When a single Mn adatom at an A step (with a square microfacet) of Ni(111) is calculated with transition-state theory on r2SCAN+rVV10 with RPBE's prefactor (remark: this method missed its lab check on barriers; only a scale, as the barrier is under 3 kT), the terrace hopping rate per path at 25 °C is 3.4e+11 s⁻¹, the terrace hopping rate per path at 100 °C is 4.7e+11 s⁻¹, the terrace hopping rate per path at 250 °C is 6.9e+11 s⁻¹ and the terrace hopping rate per path at 400 °C is 8.5e+11 s⁻¹.
When an isolated Mo adatom at a close-packed step edge of V(110) is calculated with transition-state theory on RPBE with PBEsol's prefactor (remark: the same calculation in r2SCAN+rVV10 missed its lab check on barriers; the adatom is metastable, as it's lower once it enters or rearranges the surface), the terrace hopping rate per path at 25 °C is 3e+08 s⁻¹, the terrace hopping rate per path at 100 °C is 1.8e+09 s⁻¹, the terrace hopping rate per path at 250 °C is 1.3e+10 s⁻¹ and the terrace hopping rate per path at 400 °C is 4e+10 s⁻¹.